- dipolar dissociation (DD) channel e⁻ + BiF₂ → F⁻ + [BiF]⁺ + e⁻ (gas phase): r²SCAN-D4//ωB97X-D3(BJ) (remark: not checked against measurements) thermochemical threshold at 0 K 9.04 eV
- RhAl [Pm-3m], free-standing [111] NW (diameter 1.55 nm), wire stoichiometry Al₃₇Rh₃₇, 74 atoms in the 1D unit cell: r2SCAN average relaxation-induced bond strain with respect to the ideal as-cut geometry -0.8 %, max. NW cross-sectional width (nucleus to nucleus) 14.3 Å